First-principles data

- free-standing HfO<sub>2</sub> slab (parent phase: monoclinic P21/c, orientation: (010), cation layers: 6), per face and per 26 Å² cell: 2 O exchanged, each for 2 F: HSE06 on r2SCAN+rVV10 geometries (remark: this method missed its lab check; the k-mesh can miss a band edge) bulk-referenced ionization potential (average of the two surfaces) 9.93 eV
- freestanding (100)-oriented Hf<sub>0.5</sub>Zr<sub>0.5</sub>O<sub>2</sub> thin film 6 cation layers thick, cut from the ferroelectric orthorhombic Pca2_1 phase, polarization along the c axis, alternating Hf/Zr layers, coverage of 1 NH<sub>3</sub> per 26 Å² on each surface: r2SCAN+rVV10 (remark: not checked against measurements; sensitive to the arrangement of H; the k-mesh can miss a band edge) IP of the P+ surface 5.76 eV, ionization energy (IE) at the face with negative polarization charge 5.99 eV, P+ surface electron affinity 2.02 eV, E<sub>ea</sub> (negatively polarised face) 2.25 eV, calculated band gap (counting any surface states) 3.74 eV
- free-standing ZrO<sub>2</sub> slab (parent phase: monoclinic P21/c, orientation: (001), cation layers: 6), per face and per 27 Å² cell: 2 O exchanged, each for 2 F: HSE06 on r2SCAN+rVV10 geometries (remark: this method missed its lab check; the k-mesh can miss a band edge) bulk-referenced ionization potential (average of the two surfaces) 10.17 eV
- freestanding anatase (I41/amd) TiO<sub>2</sub> (101) slab with 4 cation layers, 2×1 supercell, 1 H<sub>2</sub>O adsorbed on each surface per 39 Å² cell: one-shot HSE06 on r2SCAN+rVV10 orbitals and geometries (remark: not checked against measurements; sensitive to the arrangement of H; the k-mesh can miss a band edge) VBM depth below the mean vacuum level of the two faces 7.83 eV